First-principles data

BeGeAs2 in I-42d; DFT (r2SCAN); formation enthalpy: -0.24 eV per atom
Zr2AlN in P63/mmc; DFT (r2SCAN); majority-minus-minority spin polarisation of the current: 0.00 %; smallest unscreened plasma frequency for any polarisation direction: 3.77 eV; ħω_p (largest principal component): 4.27 eV; resistivity–mean free path product: 16.1 10⁻¹⁶ Ω m²; resistivity–mean free path product along the most favorable axis: 15.8 10⁻¹⁶ Ω m²; resistivity × electron MFP, worst axis: 16.6 10⁻¹⁶ Ω m²
Ga4Si3P3N13 in P-43n; DFT (r2SCAN); modulus of rigidity: 111 GPa; Young's modulus: 277 GPa
Ga5Al5BiSb7As2 in P1; DFT (r2SCAN); mean atomic volume: 28.0 A^3/atom
delafossite copper indium oxide in R-3m; DFT (r2SCAN); r2SCAN Boltzmann-transport lattice thermal conductivity κ_l along the best-conducting direction at 300 K: 37.10 W/(m·K)
AgGaSi2AsP3 in P1, temperature: 300, grain: 50; hybrid DFT (HSE06); phonon thermal conductivity along c at 300 K from Boltzmann transport calculations with the HSE06 hybrid functional: 13.05 W/(m·K); bulk-normalised phonon thermal conductivity κ_ph/κ_ph,bulk at grain size d = 50 nm and T = 300 K (HSE06): 25 %
(11-1) LiLa3Y3Al3Se14 surface in P1; r2SCAN+rVV10; E_surf: 0.80 J m-2
(01-11) Ba2LaAs2Cl surface in P-3m1; DFT (r2SCAN); E_surf: 0.53 J m-2